First-principles data

r2SCAN run on IrSn2 [Fm-3m] finished: mean vibrational wavenumber of the Ir sublattice = 102 cm^-1, mean vibrational wavenumber of the Sn sublattice = 131 cm^-1
r2SCAN run on AgCd2GaS4 [I-42m] finished: mean vibrational wavenumber of the Ag sublattice = 67 cm^-1, mean vibrational wavenumber of the Cd sublattice = 98 cm^-1, mean vibrational wavenumber of the Ga sublattice = 181 cm^-1, mean vibrational wavenumber of the S sublattice = 256 cm^-1
r2SCAN+rVV10 run on guanidinium hexafluorosilicate (SiC₂N₆H₁₂F₆) [C2/m, #12] finished: mean vibrational wavenumber of the Si sublattice = 556 cm^-1, mean vibrational wavenumber of the C sublattice = 1013 cm^-1, mean vibrational wavenumber of the N sublattice = 661 cm^-1, mean vibrational wavenumber of the H sublattice = 1730 cm^-1, mean vibrational wavenumber of the F sublattice = 341 cm^-1
r2SCAN run on cubic perovskite lithium barium hydride finished: mean vibrational wavenumber of the Li sublattice = 343 cm^-1, mean vibrational wavenumber of the Ba sublattice = 92 cm^-1, mean vibrational wavenumber of the H sublattice = 783 cm^-1
r2SCAN+rVV10 run on Cu(OH)F [P21/c] finished: mean vibrational wavenumber of the Cu sublattice = 208 cm^-1, mean vibrational wavenumber of the O sublattice = 499 cm^-1, mean vibrational wavenumber of the H sublattice = 1667 cm^-1, mean vibrational wavenumber of the F sublattice = 257 cm^-1
r2SCAN run on Ba₂Ru₃O₁₀ [C2/m, #12] finished: average phonon frequency ⟨ω⟩ = 341 cm^-1, Debye temperature from the mean phonon frequency = 653 K, maximum phonon gap = 34 cm^-1, ZPE = 63.3 meV atom⁻¹, specific heat at constant volume at 298 K = 0.394 J/(g K)
r2SCAN+U run on CoMnWO₆ [P-31c, #163] finished: mean vibrational wavenumber of the Co sublattice = 182 cm^-1, mean vibrational wavenumber of the Mn sublattice = 337 cm^-1, mean vibrational wavenumber of the W sublattice = 172 cm^-1, mean vibrational wavenumber of the O sublattice = 480 cm^-1
r2SCAN+rVV10 run on β-gallium(II) sulfide finished: mean vibrational wavenumber of the Ga sublattice = 177 cm^-1, mean vibrational wavenumber of the S sublattice = 270 cm^-1
r2SCAN+U run on ferric arsenate (FeAsO₄) [P-1, #2] finished: mean vibrational wavenumber of the Fe sublattice = 264 cm^-1, mean vibrational wavenumber of the As sublattice = 325 cm^-1, mean vibrational wavenumber of the O sublattice = 467 cm^-1
r2SCAN run on RbCr₅S₈ [C2/m, #12] finished: mean vibrational wavenumber of the Rb sublattice = 66 cm^-1, mean vibrational wavenumber of the Cr sublattice = 230 cm^-1, mean vibrational wavenumber of the S sublattice = 266 cm^-1
r2SCAN+U run on FeNbF₆ [P-1, #2] finished: mean vibrational wavenumber of the Fe sublattice = 210 cm^-1, mean vibrational wavenumber of the Nb sublattice = 250 cm^-1, mean vibrational wavenumber of the F sublattice = 272 cm^-1
r2SCAN+rVV10 run on TlSn2Br5 [I4/mcm] finished: mean vibrational wavenumber of the Tl sublattice = 35 cm^-1, mean vibrational wavenumber of the Sn sublattice = 75 cm^-1, mean vibrational wavenumber of the Br sublattice = 89 cm^-1
r2SCAN run on nickel ditelluride (NiTe₂) [Pa-3, #205] finished: average phonon frequency ⟨ω⟩ = 122 cm^-1, Debye temperature from the mean phonon frequency = 234 K, maximum phonon gap = 0 cm^-1, ZPE = 22.7 meV atom⁻¹, specific heat at constant volume at 298 K = 0.231 J/(g K)
r2SCAN+U run on Ag₃CrF₇ [Cm, #8] finished: mean vibrational wavenumber of the Ag sublattice = 94 cm^-1, mean vibrational wavenumber of the Cr sublattice = 332 cm^-1, mean vibrational wavenumber of the F sublattice = 264 cm^-1
r2SCAN run on Ba₆PtRu₂O₁₂Cl₂ [P-3m1, #164] finished: mean vibrational wavenumber of the Ba sublattice = 95 cm^-1, mean vibrational wavenumber of the Pt sublattice = 194 cm^-1, mean vibrational wavenumber of the Ru sublattice = 264 cm^-1, mean vibrational wavenumber of the O sublattice = 390 cm^-1, mean vibrational wavenumber of the Cl sublattice = 109 cm^-1
r2SCAN run on monazite-type strontium selenate finished: mean vibrational wavenumber of the Sr sublattice = 126 cm^-1, mean vibrational wavenumber of the Se sublattice = 340 cm^-1, mean vibrational wavenumber of the O sublattice = 439 cm^-1
r2SCAN run on Ag₆AlF₁₂ [R-3, #148] finished: average phonon frequency ⟨ω⟩ = 211 cm^-1, Debye temperature from the mean phonon frequency = 404 K, maximum phonon gap = 134 cm^-1, ZPE = 39.2 meV atom⁻¹, specific heat at constant volume at 298 K = 0.470 J/(g K)
r2SCAN run on BaGd₂Sc₂O₇ [P4₂/mnm, #136] finished: mean vibrational wavenumber of the Ba sublattice = 102 cm^-1, mean vibrational wavenumber of the Gd sublattice = 133 cm^-1, mean vibrational wavenumber of the Sc sublattice = 307 cm^-1, mean vibrational wavenumber of the O sublattice = 377 cm^-1
r2SCAN run on Mg₈Rh₄B [Fd-3m, #227] finished: mean vibrational wavenumber of the Mg sublattice = 219 cm^-1, mean vibrational wavenumber of the Rh sublattice = 123 cm^-1, mean vibrational wavenumber of the B sublattice = 514 cm^-1
r2SCAN+rVV10 run on FeTaTe3 [P21/m] finished: mean vibrational wavenumber of the Fe sublattice = 191 cm^-1, mean vibrational wavenumber of the Ta sublattice = 118 cm^-1, mean vibrational wavenumber of the Te sublattice = 118 cm^-1
r2SCAN run on K₃Pt₂O₄ [Cmcm, #63] finished: average phonon frequency ⟨ω⟩ = 256 cm^-1, Debye temperature from the mean phonon frequency = 491 K, maximum phonon gap = 57 cm^-1, ZPE = 47.6 meV atom⁻¹, specific heat at constant volume at 298 K = 0.334 J/(g K)
r2SCAN+U run on pyrophanite (MnTiO3) [R-3] finished: mean vibrational wavenumber of the Mn sublattice = 187 cm^-1, mean vibrational wavenumber of the Ti sublattice = 321 cm^-1, mean vibrational wavenumber of the O sublattice = 428 cm^-1
r2SCAN run on BaZn(SeO₄)₂ [R-3, #148] finished: mean vibrational wavenumber of the Ba sublattice = 81 cm^-1, mean vibrational wavenumber of the Zn sublattice = 163 cm^-1, mean vibrational wavenumber of the Se sublattice = 337 cm^-1, mean vibrational wavenumber of the O sublattice = 443 cm^-1
r2SCAN+U run on SrFe₂(SeO₃)₄ [P2/m, #10] finished: mean vibrational wavenumber of the Sr sublattice = 114 cm^-1, mean vibrational wavenumber of the Fe sublattice = 242 cm^-1, mean vibrational wavenumber of the Se sublattice = 258 cm^-1, mean vibrational wavenumber of the O sublattice = 424 cm^-1
r2SCAN+rVV10 run on stannite Cu₂CdGeTe₄ finished: average phonon frequency ⟨ω⟩ = 124 cm^-1, Debye temperature from the mean phonon frequency = 237 K, maximum phonon gap = 29 cm^-1, ZPE = 23.0 meV atom⁻¹, specific heat at constant volume at 298 K = 0.234 J/(g K)
r2SCAN run on AgAsS [Pnma] finished: average phonon frequency ⟨ω⟩ = 160 cm^-1, Debye temperature from the mean phonon frequency = 307 K, maximum phonon gap = 81 cm^-1, ZPE = 29.8 meV atom⁻¹, specific heat at constant volume at 298 K = 0.325 J/(g K)
r2SCAN+U run on CoCrWO₆ [P4₂nm, #102] finished: mean vibrational wavenumber of the Co sublattice = 323 cm^-1, mean vibrational wavenumber of the Cr sublattice = 315 cm^-1, mean vibrational wavenumber of the W sublattice = 185 cm^-1, mean vibrational wavenumber of the O sublattice = 494 cm^-1
r2SCAN run on pyrochlore dysprosium ruthenate finished: average phonon frequency ⟨ω⟩ = 349 cm^-1, Debye temperature from the mean phonon frequency = 670 K, maximum phonon gap = 13 cm^-1, ZPE = 64.9 meV atom⁻¹, specific heat at constant volume at 298 K = 0.331 J/(g K)
r2SCAN run on PZT 20/80 (Pb₅ZrTi₄O₁₅) [Cmm2, #35] finished: mean vibrational wavenumber of the Pb sublattice = 75 cm^-1, mean vibrational wavenumber of the Zr sublattice = 226 cm^-1, mean vibrational wavenumber of the Ti sublattice = 322 cm^-1, mean vibrational wavenumber of the O sublattice = 379 cm^-1
r2SCAN run on Cu₇Si [Fm-3m, #225] finished: mean vibrational wavenumber of the Cu sublattice = 167 cm^-1, mean vibrational wavenumber of the Si sublattice = 245 cm^-1
r2SCAN run on Heusler Co₂ZrAl finished: mean vibrational wavenumber of the Co sublattice = 192 cm^-1, mean vibrational wavenumber of the Zr sublattice = 199 cm^-1, mean vibrational wavenumber of the Al sublattice = 287 cm^-1
r2SCAN run on CaZnPF [P4/nmm] finished: mean vibrational wavenumber of the Ca sublattice = 185 cm^-1, mean vibrational wavenumber of the Zn sublattice = 141 cm^-1, mean vibrational wavenumber of the P sublattice = 254 cm^-1, mean vibrational wavenumber of the F sublattice = 270 cm^-1